| compound | space group | case | theory | remark | result |
|---|---|---|---|---|---|
| hexagonal palladium silicide | P6̄2m | random distribution of interstitial oxygen, 3.2 per 100 lattice sites | r²SCAN on PBEsol geometries | many defects may have changed form on relaxing; a cell changed shape, which a film might not allow | approximate Si share of the projected DOS at the Fermi level 13 %; approximate Pd share of the projected DOS at the Fermi level 83 %; approximate O share of the projected DOS at the Fermi level 3 % |
| the gas-phase reaction Rh(MeCp)(cod) + H2 → RhH(cod) + MeCpH | - | cod: 1,5-cyclooctadiene | CCSD(T)//PBE0-D3(BJ) | not checked against measurements | 298 K reaction enthalpy 226.5 kJ mol⁻¹ |
| monoclinic hafnium dioxide | P2₁/c | point defect Niᵢ, in the growth that favours it most, with chemical potentials relative to the elements of 0 eV for Ni | r²SCAN with HSE06 band edges | a lower state may be missing; not checked against measurements | defect formation energy ΔH_D,q (q = +3, E_F = E_V) -4.11 eV; defect formation energy ΔH_D,q (q = +2, E_F = E_V) -3.43 eV; defect formation energy ΔH_D,q (q = +1, E_F = E_V) -0.72 eV; defect formation energy ΔH_D,q (q = 0, E_F = E_V) 3.25 eV; defect formation energy with E_F halfway between the VBM and CBM 2.12 eV |
| gaseous Cu(NMe2)2⁻ | - | singlet, anion of: bis(dimethylamido)copper | ωB97X-D3(BJ) | - | Cu–N distance (center to ligand) 1.866 Å; N-Cu-N bond angle 178 deg |
| orthorhombic (Pca2_1) Hf₀.₅Zr₀.₅O₂(111) ferroelectric capacitor with Ru(0001) electrodes at zero bias | - | 6 cation planes thick, ordered alloy, hcp Ru strained to fit the film, abrupt single-domain model, polarization counted from cubic fluorite, with 1/2 O removed for each outermost cation at its top interface, polarized toward the top interface, at the interface that the polarization points away from | r²SCAN+rVV10 | not checked against measurements | number of contacts per unit area between film Hf and electrode Ru atoms 15.5 per nm²; shortest contact distance between film Hf and electrode Ru atoms 2.99 Å; average Hf(film)–Ru(electrode) contact distance 3.42 Å |
| an extra Cu atom in amorphous Sc2O3 | - | charge 0, mean over cells | r²SCAN+rVV10 on r²SCAN geometries | not checked against measurements; a learned potential made the glass; charge or spin leaves the guest in some cells | E_m (10 Å, from lowest-energy site) 1.33 eV |
| wurtzite Al₀.₆₇Sc₀.₃₃N with 4.17% Ca and 4.17% Si on the cation sublattice | - | stress-free, one quasi-random Al28Sc16Si2Ca2N48 cell | GGA-PBEsol | - | longitudinal sound velocity v_33^D 8.39 km s⁻¹ |
| amorphous 10:1:1 indium-gallium-zinc oxide | - | Ga atom (bonded to 4 O at 1.80 to 1.88 Å) (the higher in coupling of 2 such), defect-free, quenched sample 4 | r²SCAN | such values missed their lab check; a learned potential made the glass | ⁷¹Ga quadrupolar coupling constant C_Q 18.9 MHz; asymmetry parameter of the nuclear quadrupole interaction 0.88 |